First-principles data

Q: What does GGA-PBEsol give for the band of the torsion of OH bonded to Si (the higher in wavenumber of 2 such; one mode per cell) at the reacting site after the step Hf-O-H* + GaMe3 → Hf-O-GaMe2* + CH4 (earlier: HfCl4 binds at O-H and loses Cl as HCl, then H2O replaces the grafted group's Cl with OH, releasing HCl (three times)) on α-cristobalite SiO2(101) with a single-silanol density of 4.9 nm⁻² (1.6 nm² per periodic cell) (remark: not checked against measurements; the product may have lower forms; rough, from few k-points)?
A: The infrared intensity (per cell, summed over both in-plane directions) is 61 km/mol.